First-principles data

Cu3P [P63cm], r2SCAN structure
functional: LAK + Boltzmann transport with a constant mean free path
remark: not checked against measurements
transverse orbital magnetoresistance Δρ/ρ (averaged over three axes, with field times mean free path at 100 T nm): 7.3 %
transverse orbital magnetoresistance Δρ/ρ (averaged over three axes, with field times mean free path at 1000 T nm): 140 %
longitudinal orbital magnetoresistance Δρ/ρ (averaged over three axes, with field times mean free path at 100 T nm): 4.1 %
longitudinal orbital magnetoresistance Δρ/ρ (averaged over three axes, with field times mean free path at 1000 T nm): 37 %

Al3Os2 [I4/mmm], structure optimized with r2SCAN
functional: r²SCAN + spin-orbit coupling + Boltzmann transport with a constant mean free path
remark: not checked against measurements
transverse orbital magnetoresistance Δρ/ρ (averaged over three axes, with field times mean free path at 100 T nm): 0.35 %
transverse orbital magnetoresistance Δρ/ρ (averaged over three axes, with field times mean free path at 1000 T nm): 22 %
longitudinal orbital magnetoresistance Δρ/ρ (averaged over three axes, with field times mean free path at 100 T nm): 0.11 %
longitudinal orbital magnetoresistance Δρ/ρ (averaged over three axes, with field times mean free path at 1000 T nm): 6.3 %

Ni2SrGe [P63/mmc], structure optimized with r2SCAN
functional: HSE06 + Boltzmann transport with a constant mean free path
remark: not checked against measurements
transverse orbital magnetoresistance Δρ/ρ (averaged over three axes, with field times mean free path at 100 T nm): 0.99 %
transverse orbital magnetoresistance Δρ/ρ (averaged over three axes, with field times mean free path at 1000 T nm): 17 %
longitudinal orbital magnetoresistance Δρ/ρ (averaged over three axes, with field times mean free path at 100 T nm): 0.44 %
longitudinal orbital magnetoresistance Δρ/ρ (averaged over three axes, with field times mean free path at 1000 T nm): 3.8 %

Ni2P [P-62m], r2SCAN structure
functional: HSE06 + Boltzmann transport with a constant mean free path
remark: not checked against measurements
transverse orbital magnetoresistance Δρ/ρ (averaged over three axes, with field times mean free path at 100 T nm): 1.4 %
transverse orbital magnetoresistance Δρ/ρ (averaged over three axes, with field times mean free path at 1000 T nm): 37 %
longitudinal orbital magnetoresistance Δρ/ρ (averaged over three axes, with field times mean free path at 100 T nm): 0.73 %
longitudinal orbital magnetoresistance Δρ/ρ (averaged over three axes, with field times mean free path at 1000 T nm): 19 %

CsCl-type MgLu, structure optimized with r2SCAN
functional: r²SCAN + Boltzmann transport with a constant mean free path
remark: not checked against measurements
transverse orbital magnetoresistance Δρ/ρ (averaged over three axes, with field times mean free path at 100 T nm): 0.88 %
transverse orbital magnetoresistance Δρ/ρ (averaged over three axes, with field times mean free path at 1000 T nm): 22 %
longitudinal orbital magnetoresistance Δρ/ρ (averaged over three axes, with field times mean free path at 100 T nm): 0.40 %
longitudinal orbital magnetoresistance Δρ/ρ (averaged over three axes, with field times mean free path at 1000 T nm): 5.7 %

BaAu2Sb2 [P21/m], r2SCAN structure, axes b < a < c
functional: r²SCAN + spin-orbit coupling + Boltzmann transport with a constant mean free path
remark: not checked against measurements; without dispersion, so weakly bound layers or chains may lie too far apart
transverse orbital magnetoresistance Δρ/ρ (averaged over three axes, with field times mean free path at 100 T nm): 2.7 %
transverse orbital magnetoresistance Δρ/ρ (averaged over three axes, with field times mean free path at 1000 T nm): 71 %
longitudinal orbital magnetoresistance Δρ/ρ (averaged over three axes, with field times mean free path at 100 T nm): 1.1 %
longitudinal orbital magnetoresistance Δρ/ρ (averaged over three axes, with field times mean free path at 1000 T nm): 22 %

phi-AgIn2 [I4/mcm], r2SCAN structure
functional: HSE06 + Boltzmann transport with a constant mean free path
remark: not checked against measurements
transverse orbital magnetoresistance Δρ/ρ (averaged over three axes, with field times mean free path at 100 T nm): 3.6 %
transverse orbital magnetoresistance Δρ/ρ (averaged over three axes, with field times mean free path at 1000 T nm): 76 %
longitudinal orbital magnetoresistance Δρ/ρ (averaged over three axes, with field times mean free path at 100 T nm): 2.1 %
longitudinal orbital magnetoresistance Δρ/ρ (averaged over three axes, with field times mean free path at 1000 T nm): 33 %

AlTa3C2 MAX phase, structure optimized with r2SCAN
functional: PBEsol + Boltzmann transport with a constant mean free path
remark: not checked against measurements
transverse orbital magnetoresistance Δρ/ρ (averaged over three axes, with field times mean free path at 100 T nm): 6.5 %
transverse orbital magnetoresistance Δρ/ρ (averaged over three axes, with field times mean free path at 1000 T nm): 230 %
longitudinal orbital magnetoresistance Δρ/ρ (averaged over three axes, with field times mean free path at 100 T nm): 1.9 %
longitudinal orbital magnetoresistance Δρ/ρ (averaged over three axes, with field times mean free path at 1000 T nm): 17 %

ScAuSi [P-6m2], r2SCAN structure
functional: PBEsol + Boltzmann transport with a constant mean free path
remark: not checked against measurements
transverse orbital magnetoresistance Δρ/ρ (averaged over three axes, with field times mean free path at 100 T nm): 1.1 %
transverse orbital magnetoresistance Δρ/ρ (averaged over three axes, with field times mean free path at 1000 T nm): 71 %
longitudinal orbital magnetoresistance Δρ/ρ (averaged over three axes, with field times mean free path at 100 T nm): 0.18 %
longitudinal orbital magnetoresistance Δρ/ρ (averaged over three axes, with field times mean free path at 1000 T nm): 4.4 %

Sn2Li5 [R-3m], structure optimized with r2SCAN
functional: r²SCAN + spin-orbit coupling + Boltzmann transport with a constant mean free path
remark: not checked against measurements
transverse orbital magnetoresistance Δρ/ρ (averaged over three axes, with field times mean free path at 100 T nm): 0.48 %
transverse orbital magnetoresistance Δρ/ρ (averaged over three axes, with field times mean free path at 1000 T nm): 19 %
longitudinal orbital magnetoresistance Δρ/ρ (averaged over three axes, with field times mean free path at 100 T nm): 0.30 %
longitudinal orbital magnetoresistance Δρ/ρ (averaged over three axes, with field times mean free path at 1000 T nm): 14 %

TiAs2 [Pnnm], r2SCAN structure, axes c < a < b
functional: LAK + Boltzmann transport with a constant mean free path
remark: not checked against measurements
transverse orbital magnetoresistance Δρ/ρ (averaged over three axes, with field times mean free path at 100 T nm): 2.6 %
transverse orbital magnetoresistance Δρ/ρ (averaged over three axes, with field times mean free path at 1000 T nm): 76 %
longitudinal orbital magnetoresistance Δρ/ρ (averaged over three axes, with field times mean free path at 100 T nm): 0.97 %
longitudinal orbital magnetoresistance Δρ/ρ (averaged over three axes, with field times mean free path at 1000 T nm): 16 %

IrV2B2 [Pnnm], r²SCAN geometry, c < a < b setting
functional: HSE06 + Boltzmann transport with a constant mean free path
remark: not checked against measurements
transverse orbital magnetoresistance Δρ/ρ (averaged over three axes, with field times mean free path at 100 T nm): 1.6 %
transverse orbital magnetoresistance Δρ/ρ (averaged over three axes, with field times mean free path at 1000 T nm): 39 %
longitudinal orbital magnetoresistance Δρ/ρ (averaged over three axes, with field times mean free path at 100 T nm): 0.75 %
longitudinal orbital magnetoresistance Δρ/ρ (averaged over three axes, with field times mean free path at 1000 T nm): 15 %